Computed values

| crystal | symmetry | system | theory | remark | result |
|---|---|---|---|---|---|
| wurtzite gallium mononitride | - | Pt$_\text{i}$, most favourable atomic arrangement for each defect charge | DFT-HSE06 | not checked against measurements | relaxation volume ΔV$_{rel}$ of the 0 charge state 22.8 Å³; slope of the defect formation energy versus biaxial strain in the (001) plane (tensile positive) for charge state 0 -475 meV/%; rate of change of the formation energy with uniaxial-stress tensile strain along [100], q = 0, lowest value over orientations -192 meV/%; strain derivative of the defect formation energy for uniaxial stress along [100] (tensile strain positive), charge state 0, maximum over defect orientations -101 meV/% |
| niobium trialuminide | I4/mmm, no. 139 | bound H–vacancy pair, with the vacancy on the Nb site,, H at a site neighboring 4 Al | r²SCAN+rVV10 on rescaled r²SCAN geometries | not checked against measurements | binding energy E$_b$ between the vacancy and the H interstitial (zero-point vibrations omitted, positive if binding is favourable) 0.21 eV; zero-point-corrected vacancy binding energy E$_{bind}$ of interstitial H (ZPE from r2SCAN, positive when binding is favorable) 0.26 eV |